DFT results

Q: What does DFT (PBEsol) give for rutile osmium dioxide (at a pressure of 10 GPa)?
A: The 300 K lattice-scattering resistivity in the basal plane is 25.34 micro-ohm cm, the phonon-limited resistivity along the c axis at 300 K is 29.79 micro-ohm cm, the electron-phonon mass enhancement parameter λ is 0.457 and the electron mean free path at 300 K is 7.381 nm.
Experimentally, OsO2 (P42/mnm) at ambient pressure has a resistivity of 60 μΩ cm (single crystal, 300 K, approximate) and a resistivity of 60 μΩ cm (300 K).

Task: estimate the DFT (PBEsol) result for rock-salt SrO (Fm-3m).
Answer: modulus of rigidity (Hill average) 59.47 GPa, Hill-averaged Young's modulus 147.3 GPa, elastic stiffness coefficient c$_{11}$ 185.5 GPa, elastic stiffness coefficient c$_{12}$ 47.92 GPa and elastic stiffness coefficient c$_{44}$ 53.96 GPa
When it is measured, the shear modulus is 60.7 GPa (240 K, Hill average of single-crystal elastic constants), the Young's modulus is 143 GPa (cubic, polycrystal, 293 K), the C11 is 173 GPa (NaCl type, single crystal, 298 K, adiabatic), the C12 is 47 GPa and the C44 is 55.6 GPa (rocksalt).